{"compound": "wurtzite AlN", "space_group": "P63mc", "system": "Be on Al's site next to Hf on Al's site, in its lowest form at each charge", "method": "DD-r²SCAN", "remark": "not checked against measurements", "transition level above valence band (0/-1) [eV]": 5.90, "pressure coefficient of the transition level's height above the valence band (0/-1) [meV/GPa]": 12, "pressure coefficient of the transition level's depth below the conduction band (0/-1) [meV/GPa]": 32}
{"compound": "amorphous InGaZnO_x (In/Ga/Zn molar ratio 2/1/1)", "system": "O atom (bonded to 3 In and 1 Ga; 2.61 Å from the defect) at an O vacancy holding one H (charge -1; as H on metal; the missing O was bonded to 3 In and 1 Zn; nearest metals In at 1.8 Å, In at 2.1 Å, Zn at 2.2 Å, In at 2.3 Å and Ga at 3.2 Å)", "method": "LAK on r²SCAN geometries", "remark": "such values missed their lab check; a learned potential made the glass; it may ionize in a larger cell; metals trap two of the electrons, and in HSE06 such forms are almost never as stable as charge +1", "quadrupole coupling C_Q of ¹⁷O [MHz]": -1.89}